Calculated properties

- monoclinic ordered Hf0.8Zr0.2Se2 [C2/m], 2D form, 1 layer: PBE+D3(BJ) mh* (harmonic average over directions) 0.174 mₑ
- rhombohedral tantalum molybdenum tungsten oxide Ta2MoWO11 [R3m]: LDA (remark: doubtful) mh* (harmonic average over directions) 2.263 mₑ
- ScIn2AlGa2N6 [Cm]: SCAN mh* (harmonic average over directions) 0.706 mₑ
- monoclinic Al3B2Ga2N8Sc [Cm]: rev-vdW-DF2 (remark: doubtful) mh* (harmonic average over directions) 1.119 mₑ
- Y2ScGaAlN5 [Cm]: PBEsol mh* (harmonic average over directions) 0.492 mₑ
- monoclinic GaInSeTe [Cm]: r2SCAN+D3(BJ) mh* (harmonic average over directions) 0.257 mₑ
- monoclinic Bi3S6Sb [Cm]: GLLB-SC mh* (harmonic average over directions) 0.873 mₑ
- In3Ga3Al4Sb10 [Pm]: PBEsol (remark: doubtful: the gap is so narrow that the bands may be inverted) mh* (harmonic average over directions) 0.073 mₑ